Compound & Case & Theory & Remark & Result \\
\hline
the aqueous cleavage of the Si-N bond of SiF3-N(SiH3)2 (a cluster model of silicon nitride) by OH⁻ & 6 further explicit waters, etchant at 1 mol/L, a second alternative to the lowest path found, associative path & LC-ωPBE-D3(BJ)/SMD//B3LYP-D4 & this method missed its lab check; rough, as a constrained structure stands in for a saddle; ωB97M-V's Si-N barriers are far below those from measured etch rates & Gibbs energy barrier at 25 °C (largest rise from the reactants or any minimum reached first) 69.0 kJ/mol \\
Si-H cleavage step Si(OH)3-H + HF + H3O⁺ in water & 3 additional explicit water molecules, 1 M preassociated etchant, associative pathway & r²SCAN-D4/SMD//B3LYP-D4 & this method missed its lab check & Gibbs energy barrier at 25 °C (largest rise from the reactants or any minimum reached first) 59.9 kJ/mol; log10 of the Eyring rate per bond in s⁻¹ (25 °C, 1 mol/L of preassociated etchant) 2.3 \\
Ge–Si bond cleavage in Ge(SiH3)(OH)F-SiH3 (a cluster model of SiGe) by F⁻ in aqueous solution & plus 3 explicit H2O, etchant conc. 1 M, proceeding associatively & ωB97M-V/C-PCM//B3LYP-D4 & this method missed its lab check; B3LYP-D4 and ωB97M-V disagree, so the saddle may be misplaced; ωB97M-V's barriers for Ge and SiGe are far above those from measured etch rates & Gibbs energy barrier at 25 °C (largest rise from the reactants or any minimum reached first) 121.0 kJ/mol; log10 of the Eyring rate per bond in s⁻¹ (25 °C, 1 mol/L of etchant) -8.4 \\
aqueous cleavage of the Si-O bond of Si(CH3)2-O in the ring Si(CH3)2O(SiH2O)2 (a cluster model of a low-k organosilicate) by H3PO4 & 1 M etchant, 3 more waters treated explicitly, associative channel, distinct from the lowest-lying path found & PBE0-D3(BJ)/SMD//B3LYP-D4 & this method missed its lab check & Gibbs energy barrier at 25 °C (largest rise from the reactants or any minimum reached first) 105.2 kJ/mol \\
reaction in which H2O2 oxidizes the Si-Si bond of the silicon model cluster SiH(SiH3)2-SiH3 in water & etchant conc. 1 M, 4 added explicit waters, alternate to the lowest path located, single-step oxidation mechanism & PBE0-D3(BJ)/SMD//B3LYP-D4 & this method missed its lab check & Gibbs energy barrier at 25 °C (largest rise from the reactants or any minimum reached first) 120.0 kJ/mol \\
combined attack of HF and H3O⁺ on a GeH(SiH3)2-SiH3 cluster representing SiGe with Ge–Si bond rupture in aqueous medium & 3 extra explicit water molecules, etchant 1 M with components pre-complexed, dissociative route & PBE0-D3(BJ)/SMD//B3LYP-D4 & this method missed its lab check; ωB97M-V's barriers for Ge and SiGe are far above those from measured etch rates & Gibbs energy barrier at 25 °C (largest rise from the reactants or any minimum reached first) 187.2 kJ/mol; log10 of the Eyring rate per bond in s⁻¹ (25 °C, 1 mol/L of preassociated etchant) -20.0 \\
HBr attack on an Al(OH)2(H2O)-NH2 cluster representing AlN with Al–N bond rupture in aqueous medium & with 3 extra waters treated explicitly, 1 mol L⁻¹ preassembled etchant, metal first coordinates the incoming group & PBE0-D3(BJ)/SMD//B3LYP-D4 & this method missed its lab check; the metal has fewer neighbors than in many solids, so may react far more easily than its film; the metal may hold too few waters; ωB97M-V's barriers on metals are below measured ones & Gibbs energy barrier at 25 °C (largest rise from the reactants or any minimum reached first) 56.6 kJ/mol; log10 of the Eyring rate per bond in s⁻¹ (25 °C, 1 mol/L of preassociated etchant) 2.9 \\
H3PO4 attack on a Sc(OH)2(H2O)-OSc(OH)2(H2O) cluster representing Sc2O3 with Sc–O bond rupture in aqueous medium & 1 M etchant, 3 extra explicit solvent waters, competing path to the lowest found, bond from metal to incoming group forms first & r²SCAN-D4/SMD//B3LYP-D4 & this method missed its lab check; a structure keeps a stray imaginary mode; the metal has fewer neighbors than in many solids, so may react far more easily than its film; the metal may hold too few waters; ωB97M-V's barriers on metals are below measured ones; forms with a further bridge, which can be much lower, were left out & Gibbs energy barrier at 25 °C (largest rise from the reactants or any minimum reached first) 48.2 kJ/mol \\
the aqueous cleavage of the Si-O bond of Si(OH)3-OH by water & 2 further explicit waters, in pure water, associative path & ωB97M-V/C-PCM//B3LYP-D4 & this method missed its lab check & Gibbs energy barrier at 25 °C (largest rise from the reactants or any minimum reached first) 105.4 kJ/mol; log10 of the Eyring rate per bond in s⁻¹ (25 °C, in pure water) -5.7 \\
aqueous oxidation of the Si-Si bond of SiF3-SiH2PH2 (a cluster model of phosphorus-doped silicon) by H2O2 & extra explicit H2O: 3, etchant: 1 mol/L, reaction type: multistep oxidation & PBE0-D3(BJ)/SMD//B3LYP-D4 & this method missed its lab check & Gibbs energy barrier at 25 °C (largest rise from the reactants or any minimum reached first) 41.9 kJ/mol; log10 of the Eyring rate per bond in s⁻¹ (25 °C, 1 mol/L of etchant) 5.5 \\
aqueous oxidation of the Si-H bond of Si-H on the dimer of a nine-atom cage cut from Si(100) and capped with H (a cluster model of silicon) by H2O2 with NH3 & +3 explicit H2O, [preassociated etchant] = 1 M, stepwise oxidation & r²SCAN-D4/SMD//B3LYP-D4 & this method missed its lab check & Gibbs energy barrier at 25 °C (largest rise from the reactants or any minimum reached first) 64.5 kJ/mol; log10 of the Eyring rate per bond in s⁻¹ (25 °C, 1 mol/L of preassociated etchant) 1.5 \\
H3PO4-assisted hydrolysis of the Si-O bond in the Si(C2H5)(CH3)2-OSiH3 cluster model of a silylated oxide or low-k film, in aqueous solution & direct reaction in 1 M etchant without forming an adduct, 3 extra explicit solvent waters & r²SCAN-D4/SMD//B3LYP-D4 & this method missed its lab check & Gibbs energy barrier at 25 °C (largest rise from the reactants or any minimum reached first) 101.7 kJ/mol; log10 of the Eyring rate per bond in s⁻¹ (25 °C, 1 mol/L of etchant) -5.0 \\
HF attack on a SiH2(GeH3)-OH cluster representing SiGe with Si–O bond rupture in aqueous medium & plus 3 explicit H2O, etchant conc. 1 M, proceeding associatively & ωB97M-V/SMD//B3LYP-D4 & this method missed its lab check & Gibbs energy barrier at 25 °C (largest rise from the reactants or any minimum reached first) 58.0 kJ/mol; log10 of the Eyring rate per bond in s⁻¹ (25 °C, 1 mol/L of etchant) 2.6; log10 of the second-order Eyring rate constant per bond in L mol⁻¹ s⁻¹ (25 °C, dilute limit) 2.6 \\
Si–O cleavage reaction Si(CH3)2(OH)–OSi(OH)3 + HF + H3PO4 in water (cluster model of low-k OSG) & with 3 extra waters treated explicitly, 1 mol L⁻¹ preassembled etchant, via an associative path other than the lowest path identified & PBE0-D3(BJ)/SMD//B3LYP-D4 & this method missed its lab check & Gibbs energy barrier at 25 °C (largest rise from the reactants or any minimum reached first) 78.7 kJ/mol \\
aqueous Si(OSiH3)2(OH)-OH + H2F3⁻ reaction (Si–O cleavage, SiO2 cluster model) & 1 M etchant, 3 more waters treated explicitly, associative channel, distinct from the lowest-lying path found & LC-ωPBE-D3(BJ)/SMD//B3LYP-D4 & this method missed its lab check & Gibbs energy barrier at 25 °C (largest rise from the reactants or any minimum reached first) 60.3 kJ/mol \\
the aqueous cleavage of the Ge-O bond of Ge(OH)F2-OSiH3 (a cluster model of SiGe's oxide) by HF & 3 further explicit waters, etchant at 1 mol/L, an alternative to the lowest path found, associative path & PBE0-D3(BJ)/SMD//B3LYP-D4 & this method missed its lab check & Gibbs energy barrier at 25 °C (largest rise from the reactants or any minimum reached first) 43.7 kJ/mol \\
aqueous reaction Si(NHSiH3)2F-NHSiH3 + HF + H3PO4 (Si–N cleavage, silicon nitride cluster model) & with 3 extra waters treated explicitly, 1 mol L⁻¹ preassembled etchant, via an associative path other than the lowest path identified & ωB97M-V/SMD//B3LYP-D4 & this method missed its lab check; ωB97M-V's Si-N barriers are far below those from measured etch rates & Gibbs energy barrier at 25 °C (largest rise from the reactants or any minimum reached first) 41.6 kJ/mol \\
bond-breaking attack by two HF on the Si–C bond of the low-k SiOCH model cluster Si(OSiH3)(OH)2–CH3 in water & with 3 extra waters treated explicitly, 1 mol L⁻¹ preassembled etchant, via an associative path other than the lowest path identified & LC-ωPBE-D3(BJ)/SMD//B3LYP-D4 & this method missed its lab check & Gibbs energy barrier at 25 °C (largest rise from the reactants or any minimum reached first) 175.5 kJ/mol \\
the aqueous cleavage of the Si-N bond of SiF3-NHSi(CH3)3 (a cluster model of SiCN) by HF & 3 further explicit waters, etchant at 1 mol/L, associative path & PBE0-D3(BJ)/SMD//B3LYP-D4 & this method missed its lab check; ωB97M-V's Si-N barriers are far below those from measured etch rates & Gibbs energy barrier at 25 °C (largest rise from the reactants or any minimum reached first) 62.3 kJ/mol; log10 of the Eyring rate per bond in s⁻¹ (25 °C, 1 mol/L of etchant) 1.9 \\
SiCN etching in water (cluster Si(CH3)2(NH2)-NHSiH3, Si-N bond broken by 2 HF) & 3 additional explicit water molecules, 1 M preassociated etchant, associative pathway & ωB97M-V/C-PCM//B3LYP-D4 & this method missed its lab check; ωB97M-V's Si-N barriers are far below those from measured etch rates & Gibbs energy barrier at 25 °C (largest rise from the reactants or any minimum reached first) 37.8 kJ/mol; log10 of the Eyring rate per bond in s⁻¹ (25 °C, 1 mol/L of preassociated etchant) 6.2 \\
aqueous HF plus HCl cleavage of the Si-O bond at Si(OH)2-O in the strained SiO2 ring model Si(OH)2O(SiH2O)2 & 3 additional explicit water molecules, 1 M preassociated etchant, associative pathway & ωB97M-V/SMD//B3LYP-D4 & this method missed its lab check & Gibbs energy barrier at 25 °C (largest rise from the reactants or any minimum reached first) 58.9 kJ/mol; log10 of the Eyring rate per bond in s⁻¹ (25 °C, 1 mol/L of preassociated etchant) 2.5 \\
Ge–H bond cleavage in the germanium cluster model Ge(GeH3)3-H by NH2O⁻ in aqueous solution & 1 M etchant, 3 more waters treated explicitly, associative channel, distinct from the lowest-lying path found & LC-ωPBE-D3(BJ)/SMD//B3LYP-D4 & this method missed its lab check; the vibrations don't confirm a saddle; ωB97M-V's barriers for Ge and SiGe are far above those from measured etch rates & Gibbs energy barrier at 25 °C (largest rise from the reactants or any minimum reached first) 129.5 kJ/mol \\
the aqueous cleavage of the Ti-O bond of Ti(OH)3-OTi(OH)3 (a cluster model of TiO2) by H2PO4⁻ & 3 further explicit waters, etchant at 1 mol/L, an alternative to the lowest path found, a path on which the metal first binds the new group & ωB97M-V/SMD//B3LYP-D4 & this method missed its lab check; the metal has fewer neighbors than in many solids, so may react far more easily than its film; the metal may hold too few waters; ωB97M-V's barriers on metals are below measured ones; forms with a further bridge, which can be much lower, were left out & Gibbs energy barrier at 25 °C (largest rise from the reactants or any minimum reached first) 55.6 kJ/mol \\
H3PO4 attack on a Si(OSiH3)F2-OSiH3 cluster representing SiO2 with Si–O bond rupture in aqueous medium & microsolvated with 1 extra explicit H₂O, c(etchant) = 1 mol L⁻¹, associative mechanism, an alternative to the lowest path found & LC-ωPBE-D3(BJ)/SMD//B3LYP-D4 & this method missed its lab check & Gibbs energy barrier at 25 °C (largest rise from the reactants or any minimum reached first) 63.6 kJ/mol \\